Relaxed structures from a DFT study of Zn on Hf's site near the interface of amorphous HfO2 on amorphous InGaZnO4

They can include metastable forms and reference structures, such as a clean host or a free molecule. Learned potentials proposed many of the starting structures, and made any amorphous part.

A periodic cell (Ga20Hf39In20O160Zn21, charge -1, net moment 1 μB), relaxed in HSE06:
260
Lattice="11 0 0 0 11 0 0 0 26.3517" pbc="T T T"
O 8.005 1.491 0.146
O 5.963 8.351 0.186
In 1.672 9.344 0.233
O 4.295 5.791 0.442
O 5.005 0.324 0.484
Ga 0.833 4.362 0.695
O 3.4 8.35 0.669
O 10.368 5.615 0.883
In 9.736 2.134 1.037
Zn 5.155 2.224 1.077
O 0.178 7.985 1.143
O 7.618 9.845 1.466
Zn 6.936 7.422 1.577
O 7.183 5.376 1.657
In 4.969 9.595 1.743
Zn 7.274 0.681 1.825
In 9.637 9.552 1.837
In 1.903 1.039 1.911
O 0.73 10.315 1.867
O 0.697 2.828 1.967
O 1.813 5.373 1.986
Ga 8.988 5.518 2.222
In 3.609 6.68 2.195
O 3.582 2.208 2.264
O 8.729 7.44 2.315
O 6.511 2.397 2.498
Ga 0.63 6.787 2.475
O 9.254 0.892 2.719
O 9.22 3.698 2.709
O 5.335 7.762 2.803
O 3.256 10.453 2.756
Zn 2.933 3.862 2.911
Zn 6.207 4.244 2.949
O 1.977 7.833 3.129
O 5.859 10.846 3.348
O 4.507 4.924 3.489
Ga 1.703 9.641 3.54
O 10.452 5.958 3.647
Zn 4.27 0.941 3.694
Zn 8.103 2.392 3.828
In 0.081 3.876 3.817
O 10.224 9.296 3.908
O 1.249 0.585 4.095
O 7.631 5.991 4.537
In 9.076 7.612 4.512
In 10.207 0.351 4.587
O 1.971 4.047 4.599
In 5.766 7.192 4.749
Ga 6.851 10.39 4.787
O 3.66 6.84 4.976
O 7.257 8.654 5.003
O 6.792 3.27 5.076
O 8.185 0.661 5.243
O 10.269 2.609 5.213
O 3.747 1.69 5.399
O 2.084 9.44 5.412
In 3.633 4.843 5.554
Ga 7.252 4.824 5.905
In 2.029 0.608 6.086
Zn 5.442 2.151 6.06
Ga 2.993 8.031 6.145
O 5.979 0.085 6.289
O 5.629 5.618 6.321
O 9.902 7.491 6.462
O 10.973 10.726 6.495
O 4.741 8.476 6.733
Zn 0.37 8.783 6.753
Ga 10.649 3.031 6.954
Ga 7.736 0.956 7.078
O 0.068 4.75 7.438
O 8.324 4.894 7.408
O 1.801 7.431 7.39
Ga 4.887 10.158 7.445
O 1.005 1.897 7.62
O 3.283 4.492 7.568
Ga 9.761 6.081 7.583
O 6.472 2.218 7.715
Zn 5.549 6.973 7.73
O 3.142 10.705 7.708
O 9.196 2.159 7.773
Zn 1.74 5.604 8.087
O 8.461 10.584 8.073
In 10.396 0.371 8.431
O 7.174 7.283 8.704
O 0.606 9.532 8.845
In 7.793 3.446 8.919
O 5.758 10.411 9.011
Zn 2.037 2.254 9.171
O 4.483 6.44 9.242
Ga 4.199 4.534 9.252
O 10.243 6.651 9.33
In 7.544 9.196 9.26
Ga 2.388 9.997 9.266
Zn 5.493 1.365 9.453
O 3.938 2.682 9.566
O 6.097 4.492 9.985
O 2.391 5.376 10.103
Ga 10.897 8.313 10.052
O 3.624 8.911 10.07
O 2.151 0.465 10.29
O 7.152 1.97 10.295
O 10.083 0.894 10.393
Ga 3.144 7.12 10.539
O 8.993 3.953 10.613
In 6.305 6.606 10.556
O 9.273 9.001 10.579
Ga 9.614 5.677 10.786
O 1.353 2.745 10.953
O 1.378 7.875 11.063
O 6.486 8.77 11.079
Ga 4.915 9.804 11.179
O 5.015 0.637 11.305
In 8.316 0.691 11.364
Zn 0.638 0.607 11.555
In 3.38 1.843 11.581
Ga 1.701 4.399 11.633
O 8.163 6.423 11.611
Zn 6.772 3.383 11.69
O 4.521 6.716 11.837
O 10.997 5.197 11.901
O 3.474 3.914 12.179
In 9.858 3.244 12.479
In 8.585 8.441 12.508
O 0.281 9.936 12.56
O 7.915 2.177 12.891
Ga 4.447 5.244 12.892
O 4.31 9.418 12.89
Ga 1.047 8.308 12.95
O 8.037 10.501 12.976
O 6.168 4.537 13.144
O 10.759 1.557 13.183
O 2.619 1.023 13.322
O 2.024 6.703 13.443
O 10.389 7.472 13.351
O 1.15 3.902 13.607
Zn 7.755 5.793 13.722
Zn 5.619 8.391 13.735
O 7.288 7.644 13.851
Zn 10.253 10.714 13.934
O 9.399 4.611 13.986
Hf 0.248 5.727 14.133
Zn 3.254 10.344 14.172
Hf 1.407 2.109 14.484
Hf 7.368 0.968 14.603
O 4.28 5.553 14.719
O 1.859 8.861 14.731
O 5.605 2.253 15.089
Hf 3.028 7.187 15.278
O 8.902 10.872 15.338
Hf 5.656 4.233 15.408
O 0.605 0.302 15.5
O 4.757 8.245 15.485
O 7.355 5.139 15.644
O 8.389 2.343 15.696
O 6.036 10.825 15.711
O 1.671 5.707 15.811
O 2.84 2.614 15.871
O 0.043 2.778 15.927
O 10.221 5.978 15.918
O 3.232 10.79 16.07
Hf 9.197 4.249 16.186
Hf 9.931 1.141 16.529
Hf 4.512 1.225 16.557
Hf 1.301 9.734 16.705
O 7.553 7.8 16.907
Hf 6.011 9.087 16.963
O 2.42 7.864 17.147
O 10.813 8.23 17.111
O 5.399 4.329 17.346
Hf 0.62 6.394 17.442
Hf 1.758 3.31 17.518
O 10.898 4.312 17.672
O 10.352 10.566 17.752
O 5.891 1.524 18.029
O 8.321 4.583 17.956
O 5.183 7.504 18.041
Hf 6.774 6.088 18.147
Hf 9.017 8.657 18.109
O 9.305 1.919 18.281
O 3.478 2.269 18.28
O 7.554 10.062 18.258
O 2.141 10.247 18.39
O 4.918 10.062 18.468
O 2.117 5.123 18.554
O 1.013 1.923 18.675
Hf 3.538 8.521 19.021
Hf 5.241 3.233 19.18
O 8.157 7.136 19.233
Hf 9.823 3.7 19.297
O 10.602 6.15 19.317
Hf 9.86 0.371 19.627
Hf 6.305 0.247 19.678
Hf 2.603 0.817 19.71
O 5.84 5.287 19.714
O 1.679 7.759 19.694
O 10.003 9.088 19.892
O 6.841 2.519 20.228
O 4.589 1.28 20.372
Hf 1.386 5.757 20.372
O 8.651 4.693 20.546
O 8.158 0.052 20.648
O 3.046 9.932 20.614
O 0.615 0.154 20.655
O 9.805 2.117 20.702
O 0.413 4.034 20.72
O 4.263 7.607 20.665
O 4.184 3.824 20.813
Hf 9.262 6.592 20.932
Hf 0.807 9.1 21.038
O 2.311 1.981 21.403
O 6.022 9.929 21.376
Hf 4.67 5.734 21.599
O 0.161 7.035 21.734
Hf 7.506 3.56 21.81
O 7.945 7.802 21.812
Hf 0.412 2.232 21.894
O 2.544 5.93 21.981
Hf 4.164 2.339 22.348
O 6.5 5.231 22.304
Hf 4.23 9.222 22.251
Hf 7.937 9.751 22.295
O 10.101 9.548 22.542
O 2.11 8.694 22.571
O 8.941 5.64 22.838
O 4.207 0.24 22.868
O 6.212 2.374 22.982
O 8.876 2.837 23.117
O 5.067 7.409 23.071
O 4.162 4.277 23.226
Hf 1.529 6.993 23.45
O 0.593 0.822 23.458
O 0.492 3.412 23.516
Hf 7.234 6.779 23.576
O 8.515 0.217 23.831
O 7.237 8.811 23.977
Hf 9.736 4.414 24.246
O 3.224 2.085 24.276
Hf 10.321 10.437 24.367
O 3.932 9.293 24.492
Hf 7.494 1.923 24.59
O 0.092 6.028 24.564
O 2.93 6.362 24.693
Hf 4.082 0.251 24.891
O 5.856 5.93 24.901
O 0.654 8.618 24.855
O 6.134 0.3 25.016
Hf 1.186 2.061 24.999
O 8.08 3.815 25.205
Hf 3.94 4.43 25.191
O 8.469 6.533 25.24
Hf 4.545 7.473 25.336
Hf 10.17 7.3 25.84
Zn 7.354 9.636 25.784
O 10.795 0.799 25.906
O 5.446 3.239 25.861
O 10.675 3.359 25.904
O 9.403 9.258 25.879
O 2.219 3.694 26.012
O 2.34 0.391 26.104
Zn 6.777 4.804 26.208

A periodic cell (Ga20Hf39In20O160Zn21, charge -2), relaxed in HSE06:
260
Lattice="11 0 0 0 11 0 0 0 26.3517" pbc="T T T"
O 8.056 1.288 0.081
O 6.052 8.542 0.269
In 1.669 9.376 0.295
O 4.285 5.887 0.48
O 5.058 0.311 0.667
Ga 0.785 4.391 0.701
O 3.398 8.367 0.703
O 10.3 5.619 0.875
In 9.679 2.155 1.021
O 0.222 7.958 1.135
Zn 4.954 2.232 1.161
Zn 6.965 0.623 1.533
Zn 6.877 7.436 1.632
O 7.131 5.398 1.683
O 0.596 10.337 1.836
In 1.77 1.043 1.926
In 4.767 9.629 1.876
In 9.576 9.658 1.907
O 0.673 2.892 1.978
O 1.781 5.395 1.979
Ga 8.936 5.549 2.237
In 3.586 6.655 2.292
O 8.717 7.499 2.267
O 3.444 2.198 2.358
O 6.507 2.352 2.419
Ga 0.612 6.794 2.494
O 7.613 10.046 2.469
O 9.433 0.996 2.73
O 9.167 3.727 2.691
O 5.306 7.761 2.843
O 2.998 10.427 2.752
Zn 2.811 3.866 2.949
Zn 6.179 4.19 2.969
O 1.943 7.819 3.189
O 4.451 4.862 3.474
O 10.397 5.981 3.638
Ga 1.491 9.605 3.606
O 5.438 10.743 3.567
Zn 8.059 2.3 3.7
Zn 3.982 0.906 3.807
In 0.008 3.886 3.823
O 10.387 9.289 3.958
O 1.229 0.629 4.153
Ga 7.013 10.337 4.325
O 7.635 6.019 4.528
In 9.092 7.637 4.518
In 10.209 0.432 4.627
O 1.883 4.148 4.637
In 5.784 7.268 4.811
O 6.76 3.281 4.984
O 3.67 6.816 4.972
O 7.313 8.681 5.048
O 8.168 0.653 5.132
O 10.265 2.642 5.255
O 3.657 1.801 5.491
O 2.023 9.421 5.464
In 3.64 4.802 5.55
Ga 7.25 4.809 5.857
Zn 5.463 2.082 5.974
In 1.994 0.619 6.144
Ga 2.98 8.009 6.13
O 6.017 0.086 6.22
O 5.637 5.608 6.314
O 9.92 7.489 6.469
O 10.946 10.749 6.524
O 4.744 8.45 6.711
Zn 0.375 8.796 6.749
Ga 7.654 0.839 6.977
Ga 10.639 3.047 6.988
Ga 4.928 10.168 7.349
O 8.328 4.874 7.368
O 1.821 7.432 7.421
O 0.058 4.754 7.508
O 3.289 4.507 7.58
Ga 9.745 6.083 7.586
O 0.991 1.908 7.66
O 6.478 2.197 7.672
Zn 5.535 6.95 7.732
O 3.169 10.694 7.69
O 9.19 2.134 7.757
Zn 1.745 5.607 8.085
O 8.447 10.568 8.06
In 10.355 0.39 8.443
O 7.178 7.259 8.693
In 7.804 3.397 8.866
O 0.598 9.546 8.854
O 5.74 10.372 8.976
Zn 2.058 2.252 9.174
Ga 4.215 4.52 9.248
In 7.534 9.178 9.236
Ga 2.396 9.989 9.232
O 4.498 6.428 9.27
O 10.216 6.671 9.337
Zn 5.512 1.348 9.389
O 3.953 2.671 9.558
O 6.108 4.476 9.973
O 3.612 8.886 10.043
O 2.4 5.374 10.13
Ga 10.889 8.326 10.056
O 2.183 0.451 10.283
O 7.159 1.95 10.274
O 10.071 0.909 10.416
In 6.321 6.583 10.543
Ga 3.144 7.114 10.547
O 8.966 3.95 10.601
O 9.26 9.021 10.589
Ga 9.611 5.667 10.774
O 1.371 2.726 10.963
O 1.367 7.866 11.068
O 6.475 8.755 11.068
Ga 4.906 9.807 11.108
O 5.054 0.629 11.264
In 8.29 0.659 11.358
Zn 0.656 0.63 11.531
In 3.42 1.822 11.563
Ga 1.714 4.383 11.642
O 8.169 6.421 11.614
Zn 6.804 3.381 11.653
O 10.987 5.171 11.893
O 4.542 6.721 11.872
O 3.504 3.893 12.16
In 9.853 3.226 12.455
In 8.576 8.447 12.522
O 0.315 9.959 12.547
O 4.259 9.417 12.811
O 7.942 2.168 12.878
Ga 4.472 5.212 12.886
Ga 1.054 8.324 12.943
O 8.031 10.497 12.996
O 6.192 4.519 13.134
O 10.816 1.586 13.194
O 2.689 1.038 13.335
O 10.389 7.486 13.336
O 2.011 6.713 13.448
Zn 5.546 8.275 13.531
O 1.208 3.941 13.597
Zn 7.761 5.784 13.695
O 7.246 7.628 13.828
O 9.41 4.603 13.977
Zn 10.35 10.736 13.951
Hf 0.234 5.732 14.118
Zn 3.284 10.334 14.164
Hf 1.47 2.145 14.464
Hf 7.438 0.966 14.613
O 4.274 5.532 14.711
O 1.861 8.87 14.738
O 5.672 2.265 15.095
Hf 2.995 7.162 15.268
O 9.002 10.895 15.338
Hf 5.674 4.243 15.412
O 4.732 8.22 15.354
O 0.71 0.329 15.496
O 7.362 5.177 15.636
O 8.463 2.358 15.685
O 6.117 10.84 15.731
O 1.663 5.687 15.818
O 2.907 2.632 15.863
O 0.129 2.801 15.927
O 10.217 6.013 15.899
O 3.37 10.754 16.071
Hf 9.201 4.271 16.184
Hf 10.029 1.165 16.537
Hf 4.549 1.273 16.558
Hf 1.341 9.755 16.736
Hf 5.868 9.05 16.808
O 7.53 8.031 16.923
O 2.418 7.875 17.141
O 10.825 8.264 17.127
O 5.413 4.302 17.348
Hf 0.612 6.417 17.442
Hf 1.788 3.362 17.499
O 10.902 4.347 17.648
O 10.531 10.617 17.766
O 8.319 4.614 17.935
O 5.122 7.432 17.942
O 5.879 1.502 18.06
Hf 9.054 8.739 18.131
Hf 6.751 6.106 18.177
O 9.348 1.964 18.251
O 3.494 2.301 18.282
O 2.28 10.29 18.372
O 5.117 9.953 18.519
O 7.965 10.382 18.499
O 2.115 5.164 18.558
O 1.052 2.008 18.678
Hf 3.559 8.531 19.055
Hf 5.237 3.232 19.203
O 8.159 7.176 19.189
Hf 9.848 3.732 19.285
O 10.612 6.173 19.304
Hf 9.734 0.385 19.609
Hf 2.582 0.862 19.735
O 5.846 5.3 19.713
O 1.681 7.805 19.715
Hf 6.341 0.271 19.753
O 9.993 9.073 19.944
O 6.854 2.533 20.22
O 4.582 1.298 20.391
Hf 1.39 5.8 20.387
O 8.633 4.726 20.494
O 0.578 0.17 20.606
O 3.055 9.955 20.642
O 9.791 2.155 20.673
O 0.404 4.077 20.731
O 4.261 7.594 20.668
O 4.189 3.842 20.84
O 8.145 0.167 20.854
Hf 9.271 6.607 20.91
Hf 0.79 9.15 21.082
O 2.284 2.013 21.438
O 6.027 9.925 21.412
Hf 4.651 5.749 21.65
O 0.158 7.031 21.74
Hf 7.547 3.58 21.804
O 7.945 7.78 21.79
Hf 0.372 2.272 21.912
O 2.527 5.948 22.018
O 6.489 5.222 22.308
Hf 4.232 9.27 22.301
Hf 7.986 9.726 22.305
Hf 4.159 2.355 22.391
O 2.099 8.721 22.628
O 10.159 9.52 22.571
O 8.932 5.592 22.804
O 4.149 0.266 22.9
O 6.227 2.426 22.95
O 8.919 2.845 23.105
O 5.084 7.416 23.08
O 4.153 4.312 23.269
O 0.587 0.84 23.458
O 0.493 3.445 23.538
Hf 1.513 7.01 23.478
Hf 7.23 6.742 23.566
O 8.606 0.176 23.806
O 7.291 8.75 23.959
O 3.263 2.107 24.331
Hf 9.698 4.445 24.303
Hf 10.38 10.452 24.413
Hf 7.533 1.821 24.503
O 4.024 9.334 24.538
O 0.071 6.083 24.615
O 2.954 6.47 24.714
O 6.199 0.333 24.77
O 0.555 8.688 24.926
Hf 4.208 0.291 24.969
Hf 1.221 2.079 25.003
O 5.875 5.972 24.963
O 8.057 3.723 25.245
Hf 3.912 4.505 25.238
O 8.49 6.426 25.202
Hf 4.591 7.529 25.425
Zn 7.24 9.773 25.589
O 10.84 0.814 25.907
O 10.657 3.353 25.911
Hf 10.104 7.337 25.907
O 5.327 3.312 26.005
O 2.181 3.762 26.002
O 2.377 0.409 26.14
O 9.229 9.324 26.057
Zn 6.765 4.748 26.239

A periodic cell (Ga20Hf39In20O160Zn21, charge -2), relaxed in HSE06:
260
Lattice="11 0 0 0 11 0 0 0 26.3517" pbc="T T T"
O 8.003 1.499 0.107
O 5.933 8.39 0.185
In 1.664 9.382 0.238
O 4.257 5.824 0.441
O 4.971 0.307 0.626
Ga 0.788 4.35 0.704
O 3.361 8.356 0.682
O 10.351 5.625 0.902
In 9.721 2.099 1.033
Zn 5.027 2.191 1.093
O 0.162 7.994 1.143
O 7.624 9.864 1.444
Zn 6.92 7.466 1.546
O 7.167 5.404 1.596
Zn 7.121 0.682 1.7
In 4.88 9.608 1.777
In 9.619 9.564 1.825
In 1.89 1.032 1.926
O 0.69 10.329 1.872
O 0.658 2.822 1.978
O 1.78 5.368 1.994
Ga 8.949 5.525 2.227
In 3.562 6.702 2.182
O 8.698 7.449 2.329
O 3.521 2.225 2.35
O 6.455 2.411 2.481
Ga 0.591 6.783 2.468
O 9.207 0.919 2.74
O 9.181 3.712 2.708
Zn 6.121 4.267 2.781
O 5.305 7.762 2.795
O 3.184 10.435 2.84
Zn 2.883 3.894 2.936
O 1.931 7.821 3.155
O 5.827 10.839 3.391
O 4.49 4.943 3.49
Ga 1.611 9.627 3.571
Zn 4.234 0.924 3.728
O 10.421 5.963 3.658
Zn 8.024 2.38 3.758
In 0.039 3.876 3.817
O 10.237 9.297 3.911
O 1.201 0.588 4.122
O 7.619 5.967 4.525
In 9.059 7.613 4.509
In 10.164 0.373 4.591
O 1.928 4.076 4.629
In 5.752 7.146 4.716
Ga 6.822 10.366 4.811
O 3.648 6.838 5.006
O 7.226 8.624 5.018
O 6.819 3.191 5.14
O 10.262 2.617 5.233
O 8.166 0.611 5.277
O 3.718 1.692 5.437
O 2.015 9.416 5.452
In 3.613 4.836 5.566
Ga 7.242 4.787 5.883
In 1.992 0.609 6.094
Zn 5.426 2.131 6.075
Ga 2.971 8.027 6.17
O 5.96 0.066 6.329
O 5.62 5.589 6.318
O 9.882 7.497 6.464
O 10.931 10.739 6.512
Zn 0.348 8.793 6.739
O 4.707 8.472 6.776
Ga 10.636 3.043 6.964
Ga 7.718 0.957 7.084
O 8.304 4.899 7.404
O 1.78 7.436 7.424
O 0.045 4.757 7.475
Ga 4.857 10.151 7.476
O 0.986 1.905 7.636
O 3.264 4.505 7.587
Ga 9.735 6.091 7.588
O 6.448 2.203 7.749
Zn 5.545 6.958 7.718
O 3.114 10.715 7.714
O 9.179 2.166 7.778
Zn 1.719 5.612 8.101
O 8.429 10.607 8.126
In 10.375 0.386 8.44
O 7.17 7.282 8.7
In 7.788 3.449 8.917
O 0.573 9.546 8.859
O 5.718 10.395 9.058
Zn 2.037 2.26 9.168
Ga 4.192 4.539 9.259
O 4.495 6.438 9.261
O 10.219 6.673 9.336
In 7.532 9.189 9.276
Ga 2.354 9.997 9.261
Zn 5.505 1.384 9.453
O 3.933 2.69 9.564
O 6.095 4.487 9.993
O 3.604 8.904 10.029
O 2.39 5.394 10.123
Ga 10.879 8.326 10.068
O 2.161 0.468 10.293
O 7.17 1.969 10.304
O 10.087 0.916 10.405
Ga 3.142 7.132 10.545
O 8.987 3.964 10.611
In 6.311 6.595 10.55
O 9.255 9.017 10.606
Ga 9.606 5.686 10.786
O 1.356 2.756 10.951
O 1.369 7.885 11.068
O 6.46 8.759 11.086
Ga 4.902 9.838 11.101
O 5.034 0.665 11.304
In 8.323 0.678 11.37
Zn 0.649 0.63 11.551
In 3.389 1.849 11.573
Ga 1.699 4.408 11.644
O 8.16 6.435 11.616
Zn 6.786 3.371 11.695
O 10.987 5.207 11.899
O 4.53 6.731 11.868
O 3.485 3.917 12.164
In 9.863 3.245 12.472
In 8.578 8.456 12.544
O 0.289 9.952 12.544
O 4.242 9.427 12.794
O 7.948 2.179 12.89
Ga 4.457 5.23 12.894
Ga 1.051 8.327 12.951
O 8.017 10.505 12.99
O 6.178 4.534 13.139
O 10.798 1.58 13.186
O 2.653 1.035 13.323
O 2.006 6.708 13.442
O 10.384 7.495 13.354
Zn 5.539 8.294 13.518
O 1.174 3.934 13.59
Zn 7.752 5.796 13.715
O 7.233 7.638 13.834
O 9.398 4.617 13.981
Zn 10.345 10.733 13.962
Hf 0.227 5.738 14.131
Zn 3.28 10.341 14.157
Hf 1.454 2.143 14.472
Hf 7.427 0.966 14.613
O 4.266 5.537 14.717
O 1.856 8.873 14.724
O 5.66 2.265 15.084
Hf 2.991 7.167 15.265
O 4.723 8.232 15.338
O 8.988 10.889 15.337
Hf 5.666 4.242 15.412
O 0.698 0.331 15.488
O 7.353 5.178 15.645
O 8.447 2.356 15.685
O 6.106 10.837 15.721
O 1.652 5.691 15.811
O 2.895 2.638 15.851
O 0.103 2.802 15.916
O 10.206 6.009 15.91
O 3.357 10.765 16.057
Hf 9.198 4.264 16.193
Hf 10.014 1.162 16.538
Hf 4.547 1.272 16.554
Hf 1.333 9.755 16.729
Hf 5.871 9.043 16.797
O 7.53 8.018 16.91
O 2.415 7.876 17.127
O 10.825 8.259 17.114
O 5.401 4.291 17.34
Hf 0.61 6.414 17.448
Hf 1.787 3.357 17.496
O 10.899 4.337 17.649
O 10.525 10.608 17.755
O 8.312 4.609 17.939
O 5.119 7.425 17.917
O 5.886 1.494 18.048
Hf 9.052 8.73 18.119
O 9.338 1.96 18.244
Hf 6.753 6.104 18.165
O 3.499 2.293 18.267
O 2.275 10.283 18.358
O 2.114 5.156 18.547
O 5.119 9.946 18.503
O 7.963 10.373 18.484
O 1.057 1.985 18.651
Hf 3.562 8.523 19.042
Hf 5.248 3.225 19.193
O 8.146 7.178 19.188
Hf 9.843 3.729 19.293
O 10.601 6.162 19.299
Hf 9.728 0.371 19.602
Hf 6.346 0.262 19.745
Hf 2.587 0.856 19.72
O 5.848 5.297 19.698
O 1.683 7.788 19.687
O 10 9.048 19.92
O 6.869 2.54 20.209
O 4.593 1.295 20.373
Hf 1.384 5.78 20.379
O 8.642 4.732 20.506
O 0.576 0.155 20.596
O 9.81 2.134 20.642
O 4.277 7.595 20.646
O 3.065 9.954 20.612
O 0.407 4.057 20.727
O 8.143 0.149 20.848
O 4.194 3.835 20.817
Hf 9.259 6.625 20.913
Hf 0.788 9.134 21.05
O 2.288 2.002 21.417
O 6.02 9.929 21.409
Hf 4.661 5.743 21.626
O 0.163 7.02 21.722
Hf 7.537 3.584 21.808
O 7.935 7.802 21.808
Hf 0.372 2.235 21.905
O 2.543 5.944 21.981
O 6.499 5.246 22.294
Hf 4.214 9.272 22.286
Hf 7.936 9.741 22.346
Hf 4.164 2.348 22.371
O 10.152 9.497 22.547
O 2.111 8.707 22.572
O 8.942 5.628 22.81
O 4.152 0.268 22.879
O 6.232 2.415 22.928
O 8.974 2.822 23.028
O 5.051 7.426 23.077
O 4.156 4.295 23.234
O 0.629 0.817 23.452
O 0.53 3.411 23.528
Hf 1.52 7.003 23.451
Hf 7.239 6.762 23.584
O 8.636 0.193 23.803
O 7.264 8.777 24.009
Hf 9.737 4.397 24.226
O 3.283 2.118 24.335
Hf 10.394 10.401 24.368
Hf 7.534 1.806 24.505
O 3.974 9.331 24.516
O 0.085 6.03 24.558
O 2.917 6.381 24.689
O 6.214 0.324 24.778
O 5.852 5.947 24.908
O 0.678 8.609 24.863
Hf 4.223 0.282 24.951
Hf 1.219 2.047 25.006
O 8.031 3.785 25.073
Hf 3.902 4.44 25.205
O 8.482 6.487 25.234
Hf 4.545 7.486 25.338
Hf 10.162 7.3 25.837
Zn 7.286 9.726 25.759
O 10.82 0.782 25.907
O 10.643 3.347 25.902
O 9.407 9.249 25.859
O 5.366 3.302 25.965
O 2.185 3.703 26.031
O 2.361 0.413 26.129
Zn 6.793 4.755 26.154
